HSE06 (partly with r2SCAN force constants) + T-matrix and Boltzmann transport run on zinc-blende GaP, antimony incorporated on the phosphorus sublattice, neutral defects at 1e20 cm⁻³ (remark: the same calculation in r2SCAN missed its lab check) finished: mean phonon-defect scattering rate from the mass change alone (0.5 THz) = 0.015 ns⁻¹, mean phonon-defect scattering rate from the mass change alone (1 THz) = 0.30 ns⁻¹, mean phonon-defect scattering rate from the mass change alone (1.5 THz) = 2.3 ns⁻¹, mean phonon-defect scattering rate from the mass change alone (2 THz) = 17 ns⁻¹, mean phonon-defect scattering rate from the mass change alone (3 THz) = 37 ns⁻¹
PBEsol (partly with r2SCAN force constants) + T-matrix and Boltzmann transport run on β-Ga2O3 (C2/m), Cl on O's site, threefold (two octahedral Ga neighbors) O site, charge +1, no free-carrier scattering, 1e20 defects/cm³ (remark: the same calculation in r2SCAN missed its lab check on dopants that give free carriers; the longest shear waves are probably too slow) finished: mean phonon-defect scattering rate from the mass change alone (1 THz) = 0.0069 ns⁻¹
HSE06 (partly with r2SCAN force constants) + T-matrix and Boltzmann transport run on B1 MgO, strontium incorporated on the magnesium sublattice, neutral defects at 1e20 cm⁻³ (remark: the same calculation in r2SCAN missed its lab check) finished: mean phonon-defect scattering rate from the mass change alone (2 THz) = 0.86 ns⁻¹, mean phonon-defect scattering rate from the mass change alone (3 THz) = 7.7 ns⁻¹, mean phonon-defect scattering rate from the mass change alone (4 THz) = 72 ns⁻¹, mean phonon-defect scattering rate from the mass change alone (6 THz) = 120 ns⁻¹, mean phonon-defect scattering rate from the mass change alone (8 THz) = 32 ns⁻¹, mean phonon-defect scattering rate from the mass change alone (12 THz) = 20 ns⁻¹
r2SCAN + T-matrix and Boltzmann transport run on zinc-blende BP, molybdenum incorporated on the boron sublattice, defect density 1e20 cm-3, +1 charge state, 2 unpaired spins, electron-phonon scattering not included (remark: this method missed its lab check on dopants that give free carriers; leaves out scattering by the defect's spin or reorientation) finished: mean phonon-defect scattering rate from the mass change alone (1.5 THz) = 0.30 ns⁻¹, mean phonon-defect scattering rate from the mass change alone (2 THz) = 1.1 ns⁻¹, mean phonon-defect scattering rate from the mass change alone (3 THz) = 9.5 ns⁻¹, mean phonon-defect scattering rate from the mass change alone (4 THz) = 84 ns⁻¹, mean phonon-defect scattering rate from the mass change alone (6 THz) = 180 ns⁻¹, mean phonon-defect scattering rate from the mass change alone (8 THz) = 80 ns⁻¹
r2SCAN + T-matrix and Boltzmann transport run on 4H-SiC (P6₃mc), boron incorporated on the carbon sublattice, 4H, C(k) site, neutral charge state, 1 unpaired electron, defect concentration 1 × 10²⁰ cm⁻³ (remark: this method missed its lab check; leaves out scattering by the defect's spin or reorientation; rough, as its electronic state depends on the k-points; the force constants are rough) finished: mean phonon-defect scattering rate from the mass change alone (2 THz) = 0.00013 ns⁻¹, mean phonon-defect scattering rate from the mass change alone (3 THz) = 0.00065 ns⁻¹, mean phonon-defect scattering rate from the mass change alone (4 THz) = 0.0021 ns⁻¹, mean phonon-defect scattering rate from the mass change alone (6 THz) = 0.012 ns⁻¹, mean phonon-defect scattering rate from the mass change alone (8 THz) = 0.047 ns⁻¹, mean phonon-defect scattering rate from the mass change alone (12 THz) = 0.080 ns⁻¹
PBEsol (partly with r2SCAN force constants) + T-matrix and Boltzmann transport run on zinc-blende AlP, sodium incorporated on the aluminum sublattice, q = -2, n_def = 1 × 10²⁰ cm⁻³, no scattering by free carriers (remark: the same calculation in r2SCAN missed its lab check on dopants that give free carriers) finished: mean phonon-defect scattering rate from the mass change alone (1 THz) = 0.00092 ns⁻¹, mean phonon-defect scattering rate from the mass change alone (1.5 THz) = 0.0053 ns⁻¹, mean phonon-defect scattering rate from the mass change alone (2 THz) = 0.020 ns⁻¹, mean phonon-defect scattering rate from the mass change alone (3 THz) = 0.22 ns⁻¹, mean phonon-defect scattering rate from the mass change alone (4 THz) = 1.2 ns⁻¹, mean phonon-defect scattering rate from the mass change alone (6 THz) = 1.8 ns⁻¹
HSE06 (partly with r2SCAN force constants) + T-matrix and Boltzmann transport run on ZB InAs, beryllium incorporated on the indium sublattice, q = -1, n_def = 1 × 10²⁰ cm⁻³, no scattering by free carriers (remark: the same calculation in r2SCAN missed its lab check on dopants that give free carriers) finished: mean phonon-defect scattering rate from the mass change alone (0.5 THz) = 0.045 ns⁻¹, mean phonon-defect scattering rate from the mass change alone (1 THz) = 0.84 ns⁻¹, mean phonon-defect scattering rate from the mass change alone (1.5 THz) = 7.1 ns⁻¹, mean phonon-defect scattering rate from the mass change alone (2 THz) = 44 ns⁻¹
HSE06 (partly with r2SCAN force constants) + T-matrix and Boltzmann transport run on β-Si₃N₄ (P6₃/m), tin incorporated on the silicon sublattice, neutral defects at 1e20 cm⁻³ (remark: the same calculation in r2SCAN missed its lab check; this method makes the pure crystal's conductivity far too high) finished: mean phonon-defect scattering rate from the mass change alone (2 THz) = 1.8 ns⁻¹, mean phonon-defect scattering rate from the mass change alone (3 THz) = 17 ns⁻¹, mean phonon-defect scattering rate from the mass change alone (4 THz) = 68 ns⁻¹, mean phonon-defect scattering rate from the mass change alone (6 THz) = 190 ns⁻¹, mean phonon-defect scattering rate from the mass change alone (8 THz) = 90 ns⁻¹, mean phonon-defect scattering rate from the mass change alone (12 THz) = 66 ns⁻¹
r2SCAN + T-matrix and Boltzmann transport run on C (Fd3̄m), calcium at a substitutional site, q = -2, n_def = 1 × 10²⁰ cm⁻³, no scattering by free carriers (remark: this method missed its lab check on dopants that give free carriers) finished: mean phonon-defect scattering rate from the mass change alone (4 THz) = 0.27 ns⁻¹, mean phonon-defect scattering rate from the mass change alone (6 THz) = 1.7 ns⁻¹, mean phonon-defect scattering rate from the mass change alone (8 THz) = 8.1 ns⁻¹, mean phonon-defect scattering rate from the mass change alone (12 THz) = 160 ns⁻¹, mean phonon-defect scattering rate from the mass change alone (16 THz) = 130 ns⁻¹, mean phonon-defect scattering rate from the mass change alone (24 THz) = 70 ns⁻¹
r2SCAN + T-matrix and Boltzmann transport run on zinc-blende GeSi (F-43m), P on Ge's site, ordered model, charge +1, no free-carrier scattering, 1e20 defects/cm³ (remark: this method missed its lab check on dopants that give free carriers; the real, disordered material conducts heat much less well) finished: mean phonon-defect scattering rate from the mass change alone (0.5 THz) = 0.0031 ns⁻¹, mean phonon-defect scattering rate from the mass change alone (1 THz) = 0.051 ns⁻¹, mean phonon-defect scattering rate from the mass change alone (1.5 THz) = 0.27 ns⁻¹, mean phonon-defect scattering rate from the mass change alone (2 THz) = 0.98 ns⁻¹, mean phonon-defect scattering rate from the mass change alone (3 THz) = 9.5 ns⁻¹, mean phonon-defect scattering rate from the mass change alone (4 THz) = 37 ns⁻¹
r2SCAN + T-matrix and Boltzmann transport run on wurtzite AlN, arsenic incorporated on the aluminum sublattice, q = +2, n_def = 1 × 10²⁰ cm⁻³, no scattering by free carriers (remark: this method missed its lab check on dopants that give free carriers) finished: mean phonon-defect scattering rate from the mass change alone (2 THz) = 0.43 ns⁻¹, mean phonon-defect scattering rate from the mass change alone (3 THz) = 2.9 ns⁻¹, mean phonon-defect scattering rate from the mass change alone (4 THz) = 15 ns⁻¹, mean phonon-defect scattering rate from the mass change alone (6 THz) = 180 ns⁻¹, mean phonon-defect scattering rate from the mass change alone (8 THz) = 60 ns⁻¹, mean phonon-defect scattering rate from the mass change alone (12 THz) = 56 ns⁻¹
PBEsol (partly with r2SCAN force constants) + T-matrix and Boltzmann transport run on zinc-blende AlAs (F4̄3m), tantalum incorporated on the aluminum sublattice, defect conc. 1E20/cm³, zero charge, 2 unpaired e⁻ (remark: the same calculation in r2SCAN missed its lab check; leaves out scattering by the defect's spin or reorientation) finished: mean phonon-defect scattering rate from the mass change alone (0.5 THz) = 0.094 ns⁻¹, mean phonon-defect scattering rate from the mass change alone (1 THz) = 2.7 ns⁻¹, mean phonon-defect scattering rate from the mass change alone (1.5 THz) = 61 ns⁻¹, mean phonon-defect scattering rate from the mass change alone (2 THz) = 110 ns⁻¹, mean phonon-defect scattering rate from the mass change alone (3 THz) = 34 ns⁻¹, mean phonon-defect scattering rate from the mass change alone (4 THz) = 32 ns⁻¹
r2SCAN + T-matrix and Boltzmann transport run on c-BN, chromium incorporated on the boron sublattice, defect density 1e20 cm-3, +1 charge state, 2 unpaired spins, electron-phonon scattering not included (remark: this method missed its lab check on dopants that give free carriers; leaves out scattering by the defect's spin or reorientation) finished: mean phonon-defect scattering rate from the mass change alone (3 THz) = 0.28 ns⁻¹, mean phonon-defect scattering rate from the mass change alone (4 THz) = 1.0 ns⁻¹, mean phonon-defect scattering rate from the mass change alone (6 THz) = 9.1 ns⁻¹, mean phonon-defect scattering rate from the mass change alone (8 THz) = 78 ns⁻¹, mean phonon-defect scattering rate from the mass change alone (12 THz) = 180 ns⁻¹, mean phonon-defect scattering rate from the mass change alone (16 THz) = 71 ns⁻¹
HSE06 (partly with r2SCAN force constants) + T-matrix and Boltzmann transport run on hexagonal GaN, antimony incorporated on the gallium sublattice, q = +2, n_def = 1 × 10²⁰ cm⁻³, no scattering by free carriers (remark: the same calculation in r2SCAN missed its lab check on dopants that give free carriers) finished: mean phonon-defect scattering rate from the mass change alone (1 THz) = 0.026 ns⁻¹, mean phonon-defect scattering rate from the mass change alone (1.5 THz) = 0.15 ns⁻¹, mean phonon-defect scattering rate from the mass change alone (2 THz) = 0.55 ns⁻¹, mean phonon-defect scattering rate from the mass change alone (3 THz) = 5.2 ns⁻¹, mean phonon-defect scattering rate from the mass change alone (4 THz) = 43 ns⁻¹, mean phonon-defect scattering rate from the mass change alone (6 THz) = 23 ns⁻¹
PBEsol (partly with r2SCAN force constants) + T-matrix and Boltzmann transport run on Si-I, sulfur at a substitutional site, q = +2, n_def = 1 × 10²⁰ cm⁻³, no scattering by free carriers (remark: the same calculation in r2SCAN missed its lab check on dopants that give free carriers; from a small supercell, whose images affect the defect strongly) finished: mean phonon-defect scattering rate from the mass change alone (1 THz) = 0.00066 ns⁻¹, mean phonon-defect scattering rate from the mass change alone (1.5 THz) = 0.0037 ns⁻¹, mean phonon-defect scattering rate from the mass change alone (2 THz) = 0.014 ns⁻¹, mean phonon-defect scattering rate from the mass change alone (3 THz) = 0.19 ns⁻¹, mean phonon-defect scattering rate from the mass change alone (4 THz) = 1.0 ns⁻¹, mean phonon-defect scattering rate from the mass change alone (6 THz) = 1.0 ns⁻¹
HSE06 (partly with r2SCAN force constants) + T-matrix and Boltzmann transport run on B4 ZnO, arsenic incorporated on the zinc sublattice, q = +3, n_def = 1 × 10²⁰ cm⁻³, no scattering by free carriers (remark: the same calculation in r2SCAN missed its lab check on dopants that give free carriers; the longest shear waves are probably too slow) finished: mean phonon-defect scattering rate from the mass change alone (0.5 THz) = 0.00023 ns⁻¹, mean phonon-defect scattering rate from the mass change alone (1 THz) = 0.0036 ns⁻¹
r2SCAN + T-matrix and Boltzmann transport run on α-Al₂O₃ (R3̄c), gold incorporated on the aluminum sublattice, q = -2, Au relaxed off-site, no electron–phonon scattering, defect density 1e20 cm⁻³ (remark: this method missed its lab check on dopants that give free carriers) finished: mean phonon-defect scattering rate from the mass change alone (2 THz) = 5.2 ns⁻¹, mean phonon-defect scattering rate from the mass change alone (3 THz) = 96 ns⁻¹, mean phonon-defect scattering rate from the mass change alone (4 THz) = 560 ns⁻¹, mean phonon-defect scattering rate from the mass change alone (6 THz) = 82 ns⁻¹, mean phonon-defect scattering rate from the mass change alone (8 THz) = 69 ns⁻¹, mean phonon-defect scattering rate from the mass change alone (12 THz) = 43 ns⁻¹
PBEsol (partly with r2SCAN force constants) + T-matrix and Boltzmann transport run on zinc-blende InP (F4̄3m), magnesium incorporated on the indium sublattice, q = -1, n_def = 1 × 10²⁰ cm⁻³, no scattering by free carriers (remark: the same calculation in r2SCAN missed its lab check on dopants that give free carriers; the change in the bonds probably reaches beyond the atoms calculated) finished: mean phonon-defect scattering rate from the mass change alone (0.5 THz) = 0.035 ns⁻¹, mean phonon-defect scattering rate from the mass change alone (1 THz) = 0.65 ns⁻¹, mean phonon-defect scattering rate from the mass change alone (1.5 THz) = 4.8 ns⁻¹, mean phonon-defect scattering rate from the mass change alone (2 THz) = 26 ns⁻¹, mean phonon-defect scattering rate from the mass change alone (3 THz) = 130 ns⁻¹
r2SCAN + T-matrix and Boltzmann transport run on ZnInGaO₄ (R3m), titanium incorporated on the gallium sublattice, modeled as ordered, q = +1 defects at 1E20/cm³, no phonon scattering by electrons or holes (remark: this method missed its lab check on dopants that give free carriers; the real, disordered material conducts heat much less well) finished: mean phonon-defect scattering rate from the mass change alone (0.5 THz) = 0.00056 ns⁻¹, mean phonon-defect scattering rate from the mass change alone (1 THz) = 0.0085 ns⁻¹, mean phonon-defect scattering rate from the mass change alone (1.5 THz) = 0.044 ns⁻¹, mean phonon-defect scattering rate from the mass change alone (2 THz) = 0.13 ns⁻¹, mean phonon-defect scattering rate from the mass change alone (3 THz) = 0.25 ns⁻¹, mean phonon-defect scattering rate from the mass change alone (4 THz) = 1.1 ns⁻¹
r2SCAN + T-matrix and Boltzmann transport run on bixbyite In₂O₃, rhodium incorporated on the indium sublattice, In(S₆) site, charge q = 0, n_def = 1e20 cm⁻³ (remark: this method missed its lab check) finished: mean phonon-defect scattering rate from the mass change alone (0.5 THz) = 0.00017 ns⁻¹, mean phonon-defect scattering rate from the mass change alone (1 THz) = 0.0027 ns⁻¹, mean phonon-defect scattering rate from the mass change alone (1.5 THz) = 0.015 ns⁻¹, mean phonon-defect scattering rate from the mass change alone (2 THz) = 0.057 ns⁻¹, mean phonon-defect scattering rate from the mass change alone (3 THz) = 0.89 ns⁻¹, mean phonon-defect scattering rate from the mass change alone (4 THz) = 1.1 ns⁻¹